DFT results

2H-TaSe₂ (space group P6₃/mmc, no. 194), zirconium replacing tantalum, 1 out of 8
functional: DFT (PBEsol)
mean density of states in a window of roughly ±0.4 eV centred on EF: 0.626 states/eV per atom

Na3GaF6 (space group R-3), Ge substituting for Ga, 1 in 4
functional: BEEF-vdW
remark: doubtful: it includes the strain energy of another functional's geometry
substitutional energy: 2.7 eV

Cu₃Ti₃Ta (space group P6mm, no. 183)
functional: DFT (PBEsol)
bulk modulus: 155 GPa

Ni₂Pt₃Co(100) (space group C2/m, no. 12), 6.5 Å thin film
functional: hybrid DFT (HSE06)
mean density of states in a window of roughly ±0.2 eV centred on EF: 0.283 states/eV per atom
spin polarization near the Fermi level: 6.36 %
largest atomic spin magnetic moment: 2.451 μB

GaZr₂N (space group R3m, no. 160)
functional: DFT (PBEsol)
mean density of states in a window of roughly ±0.2 eV centred on EF: 0.403 states/eV per atom
average vF: 4.264 10⁵ m/s
arithmetic mean of the Voigt and Reuss shear moduli: 94.80 GPa
Young's modulus (Voigt–Reuss–Hill average): 236.0 GPa
elastic stiffness c11: 281.5 GPa
elastic stiffness c12: 85.37 GPa

BiSnIn (space group F-43m, no. 216)
functional: HSEsol
calculated bandgap energy: 0.0 eV

Be₂CaP₂(10-11) (space group P-3m1, no. 164), 8.7 Å thin film
functional: hybrid DFT (HSE06)
γ_surf: 0.5 J/m2

Au₅Pt₄(110) (space group I4/mmm, no. 139), 18.1 Å thin film
functional: r2SCAN+D3(BJ)-ATM+SOC
workfunction: 5.6 eV

BiZnO₃ (space group P-1, no. 2), neutral zinc vacancy (site 3 of 4), periodic cell with 40 atoms
functional: DFT (r2SCAN)
mean radial displacement of the defect's first coordination shell (positive outward): 0.168 Å
max. displacement of host atoms: 0.280 Å

Sc2AlB3N6 (space group P31m)
functional: vdW-DF3-opt2
electron effective mass m*: 1.22 m_0

Sc₄Sb₂PS (space group P2/m, no. 10), neutral antisite scandium on the antimony sublattice (site 1 of 2), 32 atoms per supercell, pure elements as reference
functional: DFT (r2SCAN)
formation energy E_f: 4.4 eV

ordered Cs₁.₅Rb₀.₂₅K₀.₂₅AuP (space group Cm, no. 8)
functional: DFT (r2SCAN)
electron effective mass m*: 0.42 m_0

ordered FeS₀.₅Se₀.₅ (space group P4mm, no. 99)
functional: DFT-LDA
remark: doubtful
mean density of states in a window of roughly ±0.4 eV centred on EF: 0.710 states/eV per atom

Ni₄Co₄Fe(001) (space group I4/mmm, no. 139), 5.2 Å thin film
functional: DFT (PBEsol)
net magnetization: 1.4 μB per atom

InAg₄(10-11) (space group R-3m, no. 166), 7.7 Å thin film
functional: DFT (r2SCAN)
average nearest-neighbour interatomic distance: 2.832 Å
slab thickness between the outermost nuclei: 6.286 Å
closest atom–atom distance: 2.815 Å

A15 PtV₃, hafnium replacing vanadium, with 4.17% hafnium
functional: DFT (r2SCAN)
unit-cell edge length a: 4.812 Å
mean dopant-site bond length (CN = 14): 2.852 Å
ΔV/V (per-atom volumes): 1.809 %

Tl2Cu2HfSe4 (space group C2/m), neutral Cu vacancy, 27-atom cell, from the pure elements
functional: DFT (r2SCAN)
formation energy E_f: 0.5 eV

MgCuSb (space group P63mc)
functional: DFT (r2SCAN)
unit-cell edge length a: 4.338 Å
lattice parameter c: 7.181 Å
theoretical density: 5.947 g cm⁻³
average nearest-neighbour interatomic distance: 2.674 Å
closest atom–atom distance: 2.668 Å

ordered In₀.₂Ga₀.₈Sb (space group Imm2, no. 44)
functional: GW (G₀W₀@r2SCAN)
calculated bandgap energy: 0.8 eV

Cs2NaVO4 (space group P21/m), (010) surface, 6.1 Å film
functional: DFT (PBEsol)
IP: 4.8 eV

Ga₂NiRuLa (space group P4/nmm, no. 129), neutral antisite ruthenium on the gallium sublattice (5-fold site), periodic cell with 30 atoms
functional: optB88-vdW
mean density of states in a window of roughly ±0.4 eV centred on EF: 0.733 states/eV per atom

CsLiHgTe2 (space group I-4m2), Au substituting for Hg, 1 in 5
functional: r2SCAN+D3(BJ)
remark: doubtful: it includes the strain energy of another functional's geometry
substitutional energy: 0.9 eV

Co₂GdB₂C(100) (space group I4/mmm, no. 139), 5.3 Å thin film
functional: DFT (PBEsol)
mean density of states in a window of roughly ±0.2 eV centred on EF: 0.627 states/eV per atom
spin polarization near the Fermi level: 4.70 %
largest atomic spin magnetic moment: 6.781 μB

VCu₃SSe₃ (space group R3m, no. 160)
functional: DFT (PBEsol)
E_f: -0.5 eV per atom

BNbO₄(110) (space group F-43m, no. 216), 5.4 Å thin film
functional: DFT (r2SCAN)
IP: 5.3 eV

NiPt₄Fe₅(110) (space group Pmmm, no. 47), 6.5 Å thin film
functional: hybrid DFT (HSE06)
remark: doubtful: it includes the strain energy of another functional's geometry
γ_surf: 1.8 J/m2

In3SnBi (space group C2/m), (110) surface, 8.3 Å film
functional: DFT (r2SCAN)
mean density of states in a window of roughly ±0.2 eV centred on EF: 0.364 states/eV per atom

YSc5P6 (space group C2/m), (010) surface, 5.6 Å film
functional: DFT (r2SCAN)
mean density of states in a window of roughly ±0.2 eV centred on EF: 0.402 states/eV per atom

TeSO₄ (space group Ima2, no. 46)
functional: hybrid DFT (HSE06)
calculated bandgap energy: 4.4 eV

RuCoCuAl (space group F-43m), (110) surface, 4.1 Å film
functional: DFT (r2SCAN)
remark: doubtful: it includes the strain energy of another functional's geometry
γ_surf: 1.8 J/m2

AgCo₅Ti₄(101) (space group P4/mmm, no. 123), 11.7 Å thin film
functional: DFT (r2SCAN)
remark: doubtful
mean density of states in a window of roughly ±0.2 eV centred on EF: 0.471 states/eV per atom
spin polarization near the Fermi level: 35.32 %
largest atomic spin magnetic moment: 1.890 μB

Ga₂AlZr₆N₃ (space group C2/m, no. 12)
functional: WC
mean density of states in a window of roughly ±0.4 eV centred on EF: 0.370 states/eV per atom